Calculated properties

rev-vdW-DF2 predicts that an ordered monolayer of the phosphonic acid C6H7O3P (R-PO(OH)2 → RPO3* + H2, R = phenyl) on bare Mo(110) surface (surface density 4.77 molecules per nm², 2 in each cell) (remark: this kind of calculation missed its lab check; such changes were mostly too negative) has a change in work function on coating of -2.14 eV.

optB88-vdW on rev-vdW-DF2 geometries predicts that an ordered monolayer of the carboxylic acid C7H6O2 (R-COOH → RCOO* + ½ H2, R = phenyl) on bare Cu(111) surface (surface density 5.21 molecules per nm², 2 in each cell) (remark: this kind of calculation missed its lab check; such changes were mostly too negative; noisy by about 0.05 eV) has a change in work function on coating of -1.57 eV.

optB88-vdW on rev-vdW-DF2 geometries gives an ordered monolayer of the alkyne C8H6 (R-C≡CH → RCC* + ½ H2, R = phenyl) on bare W(110) (4.72 molecules per nm², 2 per cell) (remark: this kind of calculation missed its lab check; such changes were mostly too negative; noisy by about 0.05 eV) a change in work function on coating of -1.01 eV.

rev-vdW-DF2 gives an ordered monolayer of the carboxylic acid C5H10O2 (R-COOH → RCOO* + H*, R = butyl, H* on a surface anion) on adsorbate-free anatase TiO₂(101) (surface density 3.45 molecules per nm², 2 in each cell) (remark: this kind of calculation missed its lab check; such changes were mostly too negative) a change in work function on coating (the step in the vacuum level, with no band bending) of -1.25 eV.

optB88-vdW on rev-vdW-DF2 geometries gives an ordered monolayer of the phosphonic acid C10H6F17O3P (R-PO(OH)2 → RPO3* + H2, R = 1H,1H,2H,2H-perfluorodecyl) on bare TiN(100) (2.8 molecules per nm², 1 per cell) (remark: this kind of calculation missed its lab check; such changes were mostly too negative; noisy by about 0.05 eV) a change in work function on coating of 2.40 eV.

rev-vdW-DF2 predicts that an ordered monolayer of the sulfonic acid C4H10O3S (R-SO3H → RSO3* + H*, R = butyl, H* on a surface anion) on clean (001) surface of monoclinic WO₃ (surface density 1.84 molecules per nm², 1 in each cell) (remark: this kind of calculation missed its lab check; such changes were mostly too negative; protons moved, so the layer isn't quite the equation's product) has a change in work function on coating (the step in the vacuum level, with no band bending) of -0.88 eV.

rev-vdW-DF2 predicts that an ordered monolayer of the thiol C10H5F17S (R-SH → RS* + H*, R = 1H,1H,2H,2H-perfluorodecyl, H* on a surface anion) on clean Cu₂O(111) (surface density 1.61 molecules per nm², 1 in each cell) (remark: this kind of calculation missed its lab check; such changes were mostly too negative; a non-stoichiometric surface may be more stable; includes a rearrangement of the surface) has a change in work function on coating (the step in the vacuum level, with no band bending) of -0.46 eV.

BEEF-vdW on rev-vdW-DF2 geometries gives an ordered monolayer of the carboxylic acid C19H38O2 (R-COOH → RCOO* + ½ H2, R = octadecyl) on bare Ta(110) surface (surface density 3.72 molecules per nm², 2 in each cell) (remark: this kind of calculation missed its lab check; such changes were mostly too negative; a carboxylate has bent over, and binds through its carbon too) a change in work function on coating of -1.71 eV.

r2SCAN+rVV10 on rev-vdW-DF2 geometries gives an ordered monolayer of the alcohol C4H10O (R-OH → RO* + H*, R = butyl, H* on a surface anion) on clean (-111) surface of monoclinic HfO₂ (surface density 4.58 molecules per nm², 2 in each cell) (remark: this kind of calculation missed its lab check; such changes were mostly too negative; protons moved, so the layer isn't quite the equation's product) a change in work function on coating (the step in the vacuum level, with no band bending) of -1.52 eV.

rev-vdW-DF2 predicts that an ordered monolayer of the thiol C11H24S (R-SH → RS* + ½ H2, R = undecyl) on bare Au(111) surface (surface density 5.49 molecules per nm², 2 in each cell) (remark: this kind of calculation missed its lab check; without the metal adatoms that real thiolates bind; such changes were mostly too negative; without the herringbone reconstruction) has a change in work function on coating of -1.51 eV.

optB88-vdW on rev-vdW-DF2 geometries gives an ordered monolayer of the alkyne C6H10 (Si-H* + R-C≡CH → Si-CH=CHR*, R = butyl) on H/Si(111) (1 ML, on-top sites) (surface density 5.21 molecules per nm², 2 in each cell) (remark: this kind of calculation missed its lab check; such changes were mostly too negative) a change in work function on coating (the step in the vacuum level, with no band bending) of -1.13 eV.

rev-vdW-DF2 gives an ordered monolayer of the phosphonic acid C4H11O3P (R-PO(OH)2 → RPO3H* + ½ H2, R = butyl) on bare Ag(111) (4.63 molecules per nm², 1 per cell) (remark: this kind of calculation missed its lab check; such changes were mostly too negative) a change in work function on coating of -0.81 eV.

BEEF-vdW on rev-vdW-DF2 geometries gives an ordered monolayer of the phosphonic acid C12H27O3P (R-PO(OH)2 → RPO3* + H2, R = dodecyl) on bare Ru(0001) surface (surface density 3.97 molecules per nm², 1 in each cell) (remark: this kind of calculation missed its lab check; such changes were mostly too negative) a change in work function on coating of -0.92 eV.

r2SCAN+rVV10 on rev-vdW-DF2 geometries gives an ordered monolayer of the alcohol C8H18O (R-OH → RO* + H*, R = octyl, H* on a surface anion) on clean α-Al₂O₃(0001) surface (surface density 5.11 molecules per nm², 1 in each cell) (remark: this kind of calculation missed its lab check; such changes were mostly too negative) a change in work function on coating (the step in the vacuum level, with no band bending) of 1.31 eV.

r2SCAN+rVV10 on rev-vdW-DF2 geometries predicts that an ordered monolayer of the phosphonic acid C4H11O3P (R-PO(OH)2 → RPO3H* + ½ H2, R = butyl) on bare Co(0001) surface (surface density 4.76 molecules per nm², 1 in each cell) (remark: this kind of calculation missed its lab check; such changes were mostly too negative) has a change in work function on coating of -1.76 eV.

rev-vdW-DF2 predicts that an ordered monolayer of the aminosilane C10H17NSi (O-H* + R-SiMe2(NMe2) → O-SiMe2R* + HNMe2, R = phenyl) on α-cristobalite SiO₂(101) surface with 4.9 single silanol groups per nm² (surface density 2.45 molecules per nm², 2 in each cell) (remark: this kind of calculation missed its lab check; such changes were mostly too negative) has a change in work function on coating (the step in the vacuum level, with no band bending) of -0.80 eV.